amorphous Ga2O3, 16 O atoms (those within 4 Å of the defect) at an O vacancy holding one H (charge -1; as H on metal; the missing O was bonded to 3 Ga; nearest metals Ga at 1.6 Å, Ga at 1.6 Å, Ga at 2.1 Å, Ga at 3.3 Å and Ga at 3.4 Å) by r²SCAN (remark: not checked against measurements; a learned potential made the glass; metals trap two of the electrons, and in HSE06 such forms are almost never as stable as charge +1; without the cell's charged background, about 0.2 eV higher per unit of positive charge) => mean initial-state O 1s binding-energy shift (relative to the same atoms without the defect) -0.13 eV
the gas-phase reaction Al(CH3)2Cl → Al(CH2)Cl + CH4 by CCSD(T)//PBE0-D3(BJ) (remark: not checked against measurements) => reaction enthalpy at 298 K 280.2 kJ/mol